Simulation summary

Task: estimate the r2SCAN+rVV10 result for BiAgBa2 (Amm2, #38).
Answer: bulk modulus 29 GPa

Task: estimate the r²SCAN result for K3CsO (Pnma, #62).
Answer: net magnetic moment 0.0 μB/atom

Q: What does Boltzmann equation in r2SCAN+rVV10 give for Bi3Au3Sr4Ba2 (I4/mmm, #139) (temperature: 300)?
A: The mean width of the phonons, as a share of their frequency, at 300 K by the Boltzmann equation in r2SCAN is 11.38 %.

Task: estimate the r2SCANh result for ZnHgSi2As3P (P1, #1).
Answer: theoretical band gap 1.9 eV

Q: What does r²SCAN give for SnCs5P3 (P2_1/c, #14) (temperature: 300)?
A: The lattice thermal conductivity in its best direction at 300 K by the Boltzmann equation in r2SCAN is 0.23 W/(m K), the mean lattice thermal conductivity with one isotope of each element at 300 K by the Boltzmann equation in r2SCAN is 0.22 W/(m K), the share of the heat-carrying phonons' scattering that is by four-phonon collisions at 300 K by the Boltzmann equation in r2SCAN is 16.0 %, the free path beyond which half of the heat is carried at 300 K by the Boltzmann equation in r2SCAN is 2.4 nm, the lattice thermal conductivity along a at 300 K by the Boltzmann equation in r2SCAN is 0.21 W/(m K) and the lattice thermal conductivity along b at 300 K by the Boltzmann equation in r2SCAN is 0.23 W/(m K).

Q: What does r²SCAN give for SrB2O4 (Pbcn)?
A: The static dielectric constant is 6.

Q: What does optB86b-vdW give for Pt3TiO8 (R-3m)?
A: The density is 8.74 g/cm³ and the energy above competing phases is 139 meV/atom.

Task: estimate the r²SCAN result for MoNb3C4 (Cmmm, #65).
Answer: bulk modulus 320 GPa

Task: estimate the r2SCAN, with independent particles result for Re4NiOs5 (Amm2).
Answer: film's extinction coefficient k at 365 nm 3.91 and film's refractive index n at 365 nm 4.10

Task: estimate the r²SCAN result for Bi2Ru (Pnnm, #58).
Answer: volume 24 Å³/atom

Task: estimate the r²SCAN result for V5Ta3N10 (Cmcm, #63).
Answer: density 8.75 g/cm³, energy above competing phases 99 meV/atom, cohesive energy 6.50 eV/atom and states at Fermi level 0.03 per eV per atom

Q: What does r2SCAN+rVV10 give for a (100)-oriented Sn7Te2Cl10 surface (P1, #1)?
A: The surface energy is 0.2 J/m2.

Task: estimate the r²SCAN result for Co3HoO6 (C2/m, #12) (remark: 4f moments left out).
Answer: net magnetic moment 0.0 μB/atom

Q: What does GGA-PBEsol give for AlLaCaSi2 (Pnma, #62)?
A: The formation energy is -0.6 eV/atom.

Q: What does r²SCAN give for ReDy6O12 (P2_1/c, #14)?
A: The formation energy is -3.5 eV/atom.

Q: What does r²SCAN give for NbAgCs2Te4 (Fddd, #70)?
A: The volume is 42 Å³/atom.

Task: estimate the Boltzmann equation in PET-MAD, on a structure that the potential relaxed and DFT didn't result for Mg3Cd5Se16 (P1) (temperature: 300).
Answer: mean lattice thermal conductivity at 300 K by the Boltzmann equation in a learned potential 1.31 W/(m K), lattice thermal conductivity in its best direction at 300 K by the Boltzmann equation in a learned potential 1.37 W/(m K), lattice thermal conductivity in its worst direction at 300 K by the Boltzmann equation in a learned potential 1.26 W/(m K), ratio of the best direction's lattice thermal conductivity to the worst's at 300 K by the Boltzmann equation in a learned potential 1.09, mean lattice thermal conductivity with one isotope of each element at 300 K by the Boltzmann equation in a learned potential 1.31 W/(m K) and mean width of the phonons, as a share of their frequency, at 300 K by the Boltzmann equation in a learned potential 2.74 %

Q: What does r²SCAN give for Au4Gd2O9 (P4_2/mnm, #136)?
A: The shear modulus is 27 GPa and the Young's modulus is 75 GPa.

Q: What does TASK give for Ag2Cs5PO4 (P-42m, #111)?
A: The theoretical excess of the least direct gap over the band gap in TASK is 0.00 eV.

Q: What does r2SCAN with the coupling to phonons give for Ti2Nb2In (P4/nmm)?
A: The Sommerfeld coefficient γ in r2SCAN is 22.77 mJ/(mol K²).

Task: estimate the r²SCAN result for Sn2CaO5 (Cmcm, #63).
Answer: lattice thermal conductivity in r2SCAN at 300 K in the best direction 5.13 W/(m K)

Task: estimate the r²SCAN result for Mn2BaGe2 (I4/mmm, #139).
Answer: formation energy -0.5 eV/atom

Task: estimate the r²SCAN result for YScTe2SeS (P-1).
Answer: formation energy -1.6 eV/atom

Task: estimate the r²SCAN result for a (100)-oriented Ta2Sn2Pb4O13 surface (Imm2, #44).
Answer: surface energy 0.9 J/m2